compound; symmetry; functional; result
GaNiCoV; No. 119; r2SCAN; Fermi-level density of states 0.76 per eV per atom
Ti2HfC3; No. 164; r2SCAN; E_form -0.97 eV per atom
HfRh6Al5; Cmmm; r2SCAN; "imaginary part of the interband dielectric function at 0.5 eV 39; imaginary part of the interband dielectric function at 0.75 eV 31; imaginary part of the interband dielectric function at 1 eV 25; imaginary part of the interband dielectric function at 1.25 eV 23; imaginary part of the interband dielectric function at 1.5 eV 18; imaginary part of the interband dielectric function at 2 eV 15"
Cu5La4BaO12; No. 83; r2SCAN; "electron effective mass in the ab plane 1.3 m₀; me*[001] 1.1 m₀"
SnLi2N2; No. 164; r2SCAN; "hole eff. mass (ab plane) 0.63 m₀; mh* (∥ c) 2.9 m₀"
Al3FeSi2; No. 108; r2SCAN; "principal EFG component Vzz at the Fe site -0.26 ×10²¹ V/m²; Fe quadrupolar asymmetry parameter ηQ 0.00; principal EFG component Vzz at the Si site 1.32 ×10²¹ V/m²; Si quadrupolar asymmetry parameter ηQ 0.64"
BaMo2O11Se2; No. 36; r2SCAN; ΔE(VB1–VB2) 0.00 eV
HfSc3C2Se2; No. 156; r2SCAN; "G-modulus 97.8 GPa; elastic modulus (E) 236 GPa; Poisson ratio (ν) 0.21; theoretical density 6.34 g/cc; modulus of hydrostatic compression 134 GPa; universal anisotropy index A^U 0.00"
NpPa3Rb4S12; No. 229; r²SCAN+rVV10; E_form -1.73 eV per atom
CrB-type nickel monoboride; -; r2SCAN; "real part of the dielectric constant at a wavelength of 633 nm 5.9; imaginary part of the dielectric constant at a wavelength of 633 nm 20"
silver chromium disulfide; No. 194; r2SCAN; separation of the two highest valence bands in the VBM spin channel 0.00 eV
Ru2Sr5N7; No. 2; r2SCAN; "single-crystal elastic constant C24 3.8 GPa; single-crystal elastic constant C25 -8.3 GPa; single-crystal elastic constant C26 -8.3 GPa; single-crystal elastic constant C34 -6.5 GPa; single-crystal elastic constant C35 -7.5 GPa; single-crystal elastic constant C36 -4.6 GPa"
Sc3Hg4Cd; R-3m; r2SCAN; resistivity–mean free path product along the worst axis 23.2 ×10⁻¹⁶ Ω m²
Ru2ThGeSi; No. 107; r2SCAN; "lightness in the CIE L*a*b* color space 72; CIELAB a* (+ red, − green) 1; CIELAB b* (+ yellow, − blue) 2; chroma C* 2"
Cu2YKP2; No. 164; r2SCAN; "principal EFG component Vzz at the Cu site 10.1 ×10²¹ V/m²; Cu quadrupolar asymmetry parameter ηQ 0.00; size of the Cu NMR quadrupolar coupling CQ 53.9 MHz; highest nuclear quadrupole resonance frequency of copper 26.9 MHz; principal EFG component Vzz at the P site -1.43 ×10²¹ V/m²; P quadrupolar asymmetry parameter ηQ 0.00"
IrScGe; No. 129; r2SCAN; "plasma energy 2.55 eV; RMS Fermi velocity 3.76 ×10⁵ m/s; ρλ 30.2 ×10⁻¹⁶ Ω m²; smallest principal plasma frequency 2.26 eV; maximum plasma frequency 3.04 eV; ρ0λ along the best axis 23.6 ×10⁻¹⁶ Ω m²"